DFT results

MnCo5 [P-62m] by DFT-r2SCAN (remark: has imaginary modes) => most imaginary phonon frequency -131 cm-1, highest phonon frequency 314 cm-1
BaAgBiTe3 [P21/m] by r2SCAN+rVV10 and r2SCAN => electron polaron mass 0.34 m_e, hole polaron mass 1.7 m_e
Cu2InAlSe2S2 [C2] by DFT-r2SCAN => rms displacement along one axis at 298 K (Cu) 0.131 Å, rms displacement along one axis at 298 K (In) 0.104 Å, rms displacement along one axis at 298 K (Al) 0.096 Å, rms displacement along one axis at 298 K (Se) 0.097 Å, rms displacement along one axis at 298 K (S) 0.097 Å
Ge(100) grown on MgGeP2(001) by r2SCAN+rVV10 => work of separation 1.32 J/m², interface dipole 0.02 eV
Ga2TiO5 [C2/c], for T = 300 K by DFT-r2SCAN => four phonon percent of heat carrying phonons scattering 24, tunnelling percent of conductivity 33
RuIr2 [Immm] by DFT-r2SCAN => field gradient Vzz (Ru) -0.48 ×10²¹ V/m², field gradient's asymmetry (Ru) 0.00, quadrupole coupling size (Ru) 5.32 MHz, highest NQR line (Ru) 1.59 MHz, field gradient Vzz (Ir) 0.73 ×10²¹ V/m², field gradient's asymmetry (Ir) 0.28
Ta5NbIr2 [P-4m2] by DFT-r2SCAN => field gradient Vzz (Ir) 2.09 ×10²¹ V/m², field gradient's asymmetry (Ir) 0.73
Sr2IrO5 [Pnma] by r2SCAN + SOC => orbital moments (spins along a, Ir) -0.028 μB, orbital moments (spins along c, Ir) -0.033 μB
D023 HfAl3 [I4/mmm], n-type conduction by r2SCAN + SOC (remark: The undoped crystal's own electrons and holes change the coefficient by 10 μV/K or more up to 10²¹ per cm³ at 300 K, up to 10²¹ at 600 K and up to 10²¹ at 900 K, and the second set's often at heavier doping and lower temperature too. Those values, of which some even have their sign reversed, hang on the overlap, and on giving electrons and holes the same relaxation time) => Seebeck coefficient at 300 K (doping 1e+21 per cm³) 1 μV/K
Hg3Cd3P2Cl6 [P-3m1] by r2SCAN+rVV10 => field gradient Vzz (Hg) -79.0 ×10²¹ V/m², field gradient's asymmetry (Hg) 0.11, quadrupole coupling size (Hg) 739 MHz, highest NQR line (Hg) 370 MHz
Cs2MnSe3 [Cmcm] by r2SCAN + SOC => magnetic anisotropy constant 0.20 MJ/m³, magnetic anisotropy energy 0.24 meV per magnetic atom
Ru(0001)/Si3N4(10−10) (α-silicon nitride type) by r2SCAN+rVV10 with HSE06 band edges => electron barrier 4.19 eV
KCu2Cl4 [Fddd] by DFT-HSE06 => sizes of the largest moments within atomic spheres (Cu) 0.64 μB
Cs2UO2Br4 [P21/c], for T = 300 K by r2SCAN+rVV10 => frequency below which heat is carried in 100 nm grains (90%) 84 cm-1
La6N4Te [Cmcm] by DFT-r2SCAN => energy of formation -1.44 eV/atom
Sr8Ag2Ge [Cm] by DFT-r2SCAN => states at Fermi level 0.51 per eV per atom, unenhanced Sommerfeld coefficient 13.2 mJ/(mol K²)
tsumoite (BiTe) by HSE06 + SOC => undoped Seebeck coefficient (a, 900 K) -24 μV/K, undoped Seebeck coefficient (c, 300 K) -17 μV/K, undoped Seebeck coefficient (c, 600 K) -64 μV/K, undoped Seebeck coefficient (c, 900 K) -134 μV/K
VFeCoRh [I-4m2] by r2SCAN + SOC => orbital moments (spins along c, Fe) 0.054 μB, orbital moments (spins along c, Rh) 0.034 μB, orbital moments (spins along a, V) -0.019 μB, orbital moments (spins along a, Fe) 0.057 μB
Si2(CN2)N2 [Aea2] by DFT-r2SCAN => powder d 0.77 pm/V
SrBiS2F [P4/nmm], V_Sr (q = 0) defect, under strontium-rich conditions by r2SCAN+rVV10 => unrelaxed formation energy 10.38 eV
BaZn(SeO3)2 [P21/c] by DFT-r2SCAN => electron Frohlich coupling 6.41
C8H20AuClN4O2 [C2/c], 197Au nuclear gamma resonance (NGR) spectrum by r2SCAN+rVV10 => quadrupole splitting (Au) -10.60 mm/s, field gradient Vzz (Au) -99.9 ×10²¹ V/m², field gradient's asymmetry (Au) 0.05
PdInIrO6 [P-31c] by DFT-r2SCAN => field gradient Vzz (Ir) 20.2 ×10²¹ V/m², field gradient's asymmetry (Ir) 0.00
RhIrO4 [I41md] by DFT-r2SCAN => field gradient Vzz (Ir) -20.4 ×10²¹ V/m², field gradient's asymmetry (Ir) 0.12, quadrupole coupling size (Ir) 402 MHz, highest NQR line (Ir) 201 MHz
PdCu2Au [I4/mmm] by DFT-r2SCAN => field gradient Vzz (Au) 9.55 ×10²¹ V/m², field gradient's asymmetry (Au) 0.00, quadrupole coupling size (Au) 126 MHz, highest NQR line (Au) 63.2 MHz
ferroelectric orthorhombic HfO2, K_i defect, growth conditions most conducive to defect formation by r2SCAN with HSE06 band edges (remark: further charges may be stable) => formation energy with Fermi level at valence band top (charge +1) 3.04 eV, formation energy with Fermi level at valence band top (charge 0) 7.61 eV
Sc3Co [Cmcm] by DFT-r2SCAN => states at the Fermi level per eV per atom of its element (Sc 3d) 0.67, states at the Fermi level per eV per atom of its element (Co 3d) 0.23
MnRh4Ga3 [R-3m] by r2SCAN + SOC => orbital moments (spins along c, Mn) 0.018 μB, orbital moments (spins along a, Mn) 0.020 μB
FeCl6 [P-1] by r2SCAN+U+rVV10 => electron density of states mass 9.5 m_e, effective density of conduction states at 300 K 7.3e+20 per cm³, distance to the next conduction band of its spin 1.02 eV, hole mass 2.4 m_e, hole density of states mass 2.4 m_e, effective density of valence states at 300 K 9e+19 per cm³
C12H4Br4O2 [P21/c] by r2SCAN+rVV10 shifted to the HSE06 gap => refractive index at 589 nm 0.96
TlBa2(OH)7 [C2/c], valence-band holes by HSE06 + SOC (remark: The holes are so heavy that they may hop rather than move in bands, which the calculation assumes) => highest power factor over relaxation time (300 K) 6.9 ×10¹⁰ W/(m K² s), highest power factor over relaxation time (600 K) 6.6 ×10¹⁰ W/(m K² s), highest power factor over relaxation time (900 K) 5.7 ×10¹⁰ W/(m K² s)
Ni84Hf11Mo5 metallic glass by DFT-r2SCAN (remark: a learned potential made the glass; the density missed its lab check) => mean coordination by solid-angle shells 12.028, mean bond length by solid-angle shells 2.544 Å